We ran DFT (PBEsol) on 2H-SiC ((10$\bar{1}$0) plane strained biaxially by +1%) and found that its bulk modulus is 208 GPa. Experimentally, unstrained SiC (phase not stated) has a bulk modulus of 214 GPa (ceramic, armour-grade tile, density 3.152 g/cm3, ultrasonic).